Calculated properties

clean Si-Co-Si trilayer-terminated CoSi2(111), Ta atom (bonded to 5 N) of intact adsorbed Ta(NMe2)5, coverage 0.91 per nm²
functional: PBEsol ΔSCF on r2SCAN+rVV10 geometries
remark: not checked against measurements; at best metastable, as a reacted form is lower; less sure for a transition metal in a compound
core-level Ta 4f7/2 binding-energy shift (relative to Ta bonded to 5 N in gaseous Ta(NMe2)5, after adding the adsorbate-free surface's work function): 0.76 eV

distorted, bare (100) slab of cubic TaN, surface Ta atom (bonded to 5 N, and to O of the adsorbate; 0.7 Å below the adsorbate-free surface's top heavy atom) beside intact adsorbed H2O, coverage 0.65 per nm²
functional: PBEsol ΔSCF on r2SCAN+rVV10 geometries
remark: its lab check passed, but had no case like this; the thin slab distorts; the surface is metastable, as it has a lower form; the slab is probably too thin, so it may be 0.4 eV off; at best metastable, as a reacted form is lower
core-level Ta 4f7/2 binding-energy shift (relative to the substrate's own line): -0.14 eV